{"compound": "Zn2Ge3", "space_group": "C2/m", "method": "DFT-PBEsol", "Zn-site bond length averaged over the 9 nearest neighbours [Å]": 2.814}